Calculated properties

| Compound | Case | Functional | Magnetic moment [Bohr magnetons per atom] | experimental value |
|---|---|---|---|---|
| β-FeB | -1% biaxial strain in the (001) plane | GGA-PBE | 0.6 | unstrained FeB (Pnma): saturation moment per atom 0.56 μB (extrapolated to 0 K) |